Simulation summary

Hg6Sn2Se7Te (Pm) by LDA → density of states within about 0.4 eV of the Fermi energy 0.255 states/eV per atom
AuAlSb4O12 (P2/m), +1.6% biaxial strain in the (010) plane by AM05 (remark: doubtful) → density of states within about 0.4 eV of the Fermi energy 0.099 states/eV per atom